| Compound | Space group | Functional | Result |
|---|---|---|---|
| GaFe₂Y₆ | Immm | r2SCAN | C44 37.1 GPa; C55 33.7 GPa; C66 30.1 GPa |
| Pd₈La₃Sr | R3m | r2SCAN | n(La 5d) per atom summed over filled states 2.1; normalized first moment of the occupied La 5d projected density of states about EF -2.74 eV; n(La 4f) per atom summed over filled states 0.2; normalized first moment of the occupied La 4f projected density of states about EF -2.43 eV; n(Pd 4d) per atom summed over filled states 9.3; normalized first moment of the occupied Pd 4d projected density of states about EF -3.04 eV |